First-principles data

RuSc$_{6}$Se$_{2}$ (P$\bar{6}$2m, hexagonal) (12 GPa) was studied in AM05, where its D(E) averaged from about 0.2 eV below to about 0.2 eV above E$_{F}$ equals 0.893 states/eV per atom.
Within r²SCAN, AlAsGa$_{3}$Sb$_{3}$ (P3m1, trigonal) is found to have a D(E) averaged from about 0.2 eV below to about 0.2 eV above E$_{F}$ of 0.025 states/eV per atom.
N$_{2}$NbZr (P$\bar{6}$m2, hexagonal) was studied in MS-PBEl, where its D(E) averaged from about 0.2 eV below to about 0.2 eV above E$_{F}$ equals 0.370 states/eV per atom.
CoGeZr (P6$_{3}$/mmc, hexagonal) was studied in PBEsol+SOC, where its D(E) averaged from about 0.2 eV below to about 0.2 eV above E$_{F}$ equals 0.882 states/eV per atom.